Simulation summary

Ti2SnBaO6 (space group Pmm2); PBEsol (remark: doubtful); electron band mass: 0.82 m_0